* pristine monoclinic ZrO2(001), surface Zr atom (bonded to 5 O, and to S of the adsorbate; 0.8 Å below the adsorbate-free surface's top heavy atom) beside reacted EtSH (split into C2H5S (on Zr) and H (on O)), θ = 0.93 nm⁻²: PBEsol ΔSCF on r²SCAN+rVV10 geometries (remark: its lab check passed, but had no case like this; the surface is metastable, as it has a lower form; its calibration, in a metal, may not carry over; other products may be lower; less sure for a transition metal in a compound) Zr 3d5/2 core-level binding energy (CLBE, from the surface's pre-adsorption vacuum level, aligned to one measured peak) 186.70 eV